First-principles data

- WN on 4H-SiC(000-1): DFT-r2SCAN interface energy -0.66 J/m²
- BePd on 3C-SiC(001): DFT-r2SCAN interface energy 1.47 J/m²
- interface between largely disordered Ag3Y and amorphous HfO2, with 7 O/nm² at the interface: DFT-r2SCAN (remark: a learned potential made the glass; this method failed its lab check) effective work function 4.419 eV
- fcc Au(111) on a trigonal Ho2O2Se(0001) substrate: r2SCAN+rVV10 (remark: this method failed a lab check: work of separation) work of separation 0.82 J/m²
- cubic CdTe(110)/orthorhombic GeS(001) heterojunction: r2SCAN+rVV10 with HSE06 band edges valence offset (film less substrate) -0.24 eV, conduction offset (film less substrate) -0.64 eV
- RhGe on Ge(110): r2SCAN with HSE06 band edges electron barrier 0.64 eV, hole barrier 0.01 eV
- Pb(111) on S-ended Ti2SC(0001) (211 MAX structure): r2SCAN+rVV10 work of separation 1.08 J/m², work of adhesion (at most twice the metal's surface energy) 0.93 J/m², contact angle 0 degrees, spacing 2.63 Å
- fcc Cu(110) on a cubic TiCoSb(110) substrate: r2SCAN+rVV10 (remark: this method failed a lab check: work of separation) work of separation 2.63 J/m²
- ScAu on 6H-SiC(0001): DFT-r2SCAN interface energy 1.56 J/m²
- amorphous B2Ba2O5 on 4H-SiC: DFT-r2SCAN (remark: a learned potential made the glass) insulator density 4.047 g/cm³, insulator's optical permittivity 2.710
- In0.0625Al0.9375As/Al0.625Ga0.375As on GaAs(001): HSE06 with spin–orbit coupling electron barrier from the first layer into the second 0.186 eV, hole barrier from the first layer into the second -0.154 eV, calculated first layer's gap 1.923 eV, calculated second layer's gap 1.955 eV
- interface between amorphous Mg0.5Ti0.5O1.09N0.27 and GaN: DFT-r2SCAN (remark: a learned potential made the glass) insulator density 3.396 g/cm³, insulator's optical permittivity 4.610
- Cu(111) on Ta-ended Ta2N(10−11) (ε-Fe2N structure): r2SCAN+rVV10 work of separation 3.81 J/m², work of adhesion (at most twice the metal's surface energy) 3.71 J/m², contact angle 0 degrees, spacing 1.70 Å
- interface between amorphous Zr0.7Tb0.3O1.13N0.48 and GaN: dielectric-dependent PBE0 (remark: a learned potential made the glass; 4f levels left out) calculated insulator gap 4.029 eV
- orthorhombic Zr2Se(010)/tetragonal InGaSb2(100) [zincblende (110)] interface: r2SCAN+rVV10 with HSE06 band edges (remark: this method failed a lab check: a barrier's change between two metals on one substrate) electron barrier 0.06 eV, hole barrier 0.05 eV
- tetragonal Nb3B2(100) on a cubic BaF2(110) substrate: r2SCAN+rVV10 shortest distance across 2.06 Å, interface dipole 1.78 eV